Crystal & Space group & System & Method & Remark & Result \\
\hline
wurtzite AlN & - & pair made of an Al monovacancy and Sc substituting for Al, charge 0, spin 3/2, about Cs symmetry, nucleus: Al with 4 N at 1.87 to 1.89 Å, 1.87 Å from the atom with the most spin, mean of 2 alike, the lower in isotropic coupling's size of 2 such & HSE06 & - & quadrupole coupling constant C$_Q$(²⁷Al) -2.54 MHz; asymmetry parameter of the electric-field-gradient (EFG) tensor 0.84; Voronoi spin population of the atom -0.001 electrons; integrated s spin density inside the atomic PAW sphere -0.003 electrons; net p-electron spin within the atom's projector augmented-wave sphere -0.004 electrons; d-projected spin magnetization within the atom's PAW sphere 0.004 electrons \\
alpha-Al$_2$O$_3$ & R$\bar{3}$c, no. 167 & pair made of the O self-interstitial and Hf substituting for Al, charge 0, spin 1/2, about C1 symmetry, nucleus: Al with 7 O at 1.88 to 2.12 Å, 1.98 Å from the atom with the most spin & r2SCAN on HSE06 geometries & this charge is never the stable one; the sign means little, as η is near 1 & quadrupole coupling constant C$_Q$(²⁷Al) -2.18 MHz \\